Computed values

With HSE06, we obtain for a (10-10) slab of Cs2PbCl6 (cesium hexachloroplumbate(IV)) [No. 164] (18.9 Å film) an ionization energy of 7.36 eV.

Calculations on a film with its surfaces parallel to the (100) planes of FePtNi (about 8 Å thick (on the ordered crystal's own axes)) with MS-PBEl yield a WF of 4.88 eV.

Calculations on AuBi [Fm-3m] with HSE06 yield a DOS near E_F (about ±0.2 eV) of 0.433 states/eV per atom and an average electron speed at the Fermi level of 14.39 10⁵ m/s.

Calculations on a Bi atom occupying a Sb lattice site (Bi_Sb) in double perovskite Ca2ScSbO6 (1 in 4) with r²SCANh yield a computed max. energy gap near E_F of 3.952 eV and a computed occupied-unoccupied gap of 3.952 eV.

Calculations on Ti3MoNi2(110) [No. 123] (6.6 Å film) with r²SCAN+rVV10 yield a DOS near E_F (about ±0.2 eV) of 1.135 states/eV per atom.

Calculations on a vanadium atom occupying a La lattice site in rhombohedral perovskite LaCuO3 (1 in 8) with HSE06 yield a DOS near E_F (about ±0.4 eV) of 0.197 states/eV per atom.

Calculations on TaWMo2(010) [No. 71] (11.2 Å film) with r²SCAN+SOC yield a WF of 4.69 eV.

With PBEsol, we obtain for an Ag atom occupying a Cu lattice site (Ag_Cu) (12-fold site) in Hf3Cu4Si2 [No. 189] (1 in 12) a DOS near E_F (about ±0.4 eV) of 0.341 states/eV per atom.

Calculations on Pt2NiCuAl6 [No. 156] with r²SCAN+SOC yield a DOS near E_F (about ±0.4 eV) of 0.196 states/eV per atom.

Calculations on Sr2Zn4AlGe3 [No. 115] with PBEsol yield a DOS near E_F (about ±0.4 eV) of 0.229 states/eV per atom.

Calculations on a sheet of WMoTe4 [Cmm2] (2 layers) with r²SCAN+rVV10 yield a computed bandgap of 1.15 eV.

With PBEsol, we obtain for Ga substituting for Cd in Pb4CdS5 [I4] (1 in 4) a computed max. energy gap near E_F of 0.760 eV and a computed occupied-unoccupied gap of 0.000 eV.

With HISS, we obtain for the (101) surface of WMo8 [I4/mmm] (8.9 Å film) a DOS near E_F (about ±0.2 eV) of 0.506 states/eV per atom.

Calculations on Na3H2I [No. 71] with MACE-MPA-0 (machine-learned potential) yield a mean atomic volume of 20.6 A^3/atom.

With v2-sregTM, we obtain for La5Ru2Au [No. 69] a DOS near E_F (about ±0.4 eV) of 0.946 states/eV per atom.

Calculations on a S atom occupying a Se lattice site (S_Se) (site 2 of 2) in NaCrSe2 [No. 160] (1 in 14) with SevenNet-0 (machine-learned potential) yield an energy of substitution of -0.17 eV.

With PET-OMAD-S (machine-learned potential), we obtain for LaPtPdIn [No. 186] a heat of formation of -0.83 eV atom⁻¹.

With r²SCAN, we obtain for Ti4MoC4(001) [No. 87] (4.3 Å film) a WF of 3.75 eV.

Calculations on Zr2N2Se [No. 194] with HSE06 yield a computed bandgap of 1.14 eV.

With MEAM (force field), we obtain for Pt5Cu4 [No. 139] an elastic stiffness c44 of 67.43 GPa, a ν_VRH of 0.390, a longitudinal wave velocity of the polycrystalline aggregate of 4.007 km/s, a shear sound speed (polycrystalline) of 1.700 km/s and a Debye characteristic temperature from elastic data of 238.7 K.

With MS0, we obtain for YGa3Al2(10-10) [No. 164] (15.7 Å film) (remark: doubtful: it includes the strain energy of another functional's geometry) a specific surface energy of 1.19 J/m².

Calculations on neutral antisite Te on the Ge sublattice (Te_Ge) (site 1 of 5) in SnGe7Te8 [No. 6] (32-atom cell) with r²SCAN yield a computed occupied-unoccupied gap of 0.000 eV.

Calculations on a Ni atom occupying a Co lattice site (Ni_Co) in B2 cobalt aluminide [No. 221] (1 in 16) with r²SCAN yield an energy of substitution of -0.01 eV.

With MS1, we obtain for WMo2Ge6(010) [No. 71] (16.4 Å film) (remark: doubtful: it includes the strain energy of another functional's geometry) a specific surface energy of 1.79 J/m².

With r²SCAN, we obtain for Ag2In3(100) [No. 12] (13.5 Å film) a specific surface energy of 0.43 J/m².

With r²SCAN, we obtain for a Ru atom occupying a Co lattice site (Ru_Co) in CoSn2 (cobalt distannide) [No. 140] (1 in 8) a lattice parameter a of 6.329 Å, a c lattice constant of 5.460 Å, an average nearest-neighbor distance at the 10-coordinate dopant site of 2.761 Å and a volume change per atom of 1.180 %.

Calculations on a neutral Nb vacancy defect (Vac_Nb) (site 1 of 2) in Ti3Nb2Ru6Al [No. 25] (24-atom cell) with r²SCAN yield a mean outward NN displacement Δr around the defect of 0.002 Å and a maximum change in position of a host atom of 0.105 Å.

Calculations on Pd4Al(001) [No. 198] (6.6 Å film) with HISS yield a WF of 4.64 eV.

Calculations on Sb substituting for Ge in MnCo2Ge [Fm-3m] (1 in 8) with r²SCAN yield a DOS near E_F (about ±0.4 eV) of 0.358 states/eV per atom, a spin polarization near the Fermi level of 58.09 %, a net magnetic moment of the simulation cell (spin only) of 41.1 Bohr magnetons and a highest spin moment of any atom of 3.328 Bohr magnetons.

With mBEEF, we obtain for a neutral Y self-interstitial (Y_i) in melilite-type Be2Y2SiO7 (48-atom cell, from the pure elements) (remark: doubtful: it includes the strain energy of another functional's geometry) a formation energy E_f of 8.39 eV.

With HSE06, we obtain for an O atom occupying a N lattice site (O_N) in HfTiN2 [No. 166] (1 in 14) a DOS near E_F (about ±0.4 eV) of 0.321 states/eV per atom.

With HSEsol, we obtain for Mg2CuInS4(100) [No. 121] (5.6 Å film) (remark: doubtful: it includes the strain energy of another functional's geometry) a specific surface energy of 1.13 J/m².